According to r2SCAN shifted to the HSE06 gap, Ta2SrO6 (No. 62) has a refractive index for 589 nm light polarised parallel to the a-axis of 2.09, a b-axis refractive index at 589 nm of 2.16 and a refractive index nc at 589 nm of 2.05.
According to r2SCAN+rVV10 shifted to the HSE06 gap, InPu2Cl6 (P-31m) has a n⊥c (λ = 589 nm) of 1.97 and a refractive index nc at 589 nm of 2.08.
According to r2SCAN shifted to the HSE06 gap, CuLuSeS (No. 156) has a n⊥c (λ = 589 nm) of 3.02 and a refractive index nc at 589 nm of 2.94.
According to r2SCAN+rVV10 shifted to the HSE06 gap, C8H6CuN3 (P21/c) has a refractive index n for 589 nm light polarised at 5° to the c axis of 2.15, a b-axis refractive index at 589 nm of 2.23 and a refractive index nearly perpendicular to (100) at a wavelength of 589 nm of 2.28.
According to r2SCAN+U shifted to the HSE06 gap, UGdBa2O6 (No. 12) has a b-axis refractive index at 589 nm of 2.03, a refractive index along a* (λ = 589 nm) of 2.03 and a refractive index nc at 589 nm of 2.05.
According to r2SCAN shifted to the HSE06 gap with spin–orbit coupling, MgPbLi2Cl6 (No. 146) has a n⊥c (λ = 589 nm) of 1.92 and a refractive index nc at 589 nm of 1.90.
According to r2SCAN+rVV10 shifted to the HSE06 gap, UNd2Sr3As6 (No. 12) has a refractive index at 589 nm nearly normal to the ab plane of 3.25, a RI at 589 nm (vibration direction 3° from a) of 4.57 and a b-axis refractive index at 589 nm of 4.74.
According to r2SCAN shifted to the HSE06 gap, Dy3Si3O10F (No. 14) has a b-axis refractive index at 589 nm of 1.72, a RI at 589 nm (vibration direction 5° from a) of 1.74 and a refractive index at 589 nm nearly normal to the ab plane of 1.75.
At the r2SCAN shifted to the HSE06 gap level, Ho2O2CN2 (No. 164) shows a n⊥c (λ = 589 nm) of 1.86 and a refractive index nc at 589 nm of 2.22.
According to r2SCAN+rVV10 shifted to the HSE06 gap, ReHgTl2Cl8 (No. 2) has a RI at 589 nm (vibration direction 29° from a) of 2.01, a refractive index n for 589 nm light polarised at 12° to the c axis of 2.04 and a n(589 nm, E nearly ⊥ ac) of 2.12.
At the r2SCAN shifted to the HSE06 gap level, ScB3F12 (No. 176) shows a n⊥c (λ = 589 nm) of 1.41 and a refractive index nc at 589 nm of 1.42.
According to r2SCAN+rVV10 shifted to the HSE06 gap, Na2PrErTe4 (P2/m) has a refractive index at 589 nm normal to the ab plane of 2.79, a b-axis refractive index at 589 nm of 3.13 and a refractive index for 589 nm light polarised parallel to the a-axis of 3.14.